At the r²SCAN ΔSCF level, a sulfur substitutional on oxygen next to a nitrogen substitutional on oxygen in monoclinic Ga₂O₃ (charge -1, on the O site with 4 Ga at 1.87 to 2.07 Å and the O site with 3 Ga at 1.84 to 1.94 Å, atom: S with 3 Ga at 2.16 to 2.31 Å, part of the defect) (remark: such values missed their lab check, which had only other elements) shows a ΔEB(S 2p) relative to S_O (q = 0) of -0.67 eV, a S 2p BE shift due to initial-state effects, relative to the S-on-O defect at q = 0 of -0.64 eV and a final-state screening term in ΔEB(S 2p) relative to S_O(q = 0) of -0.03 eV.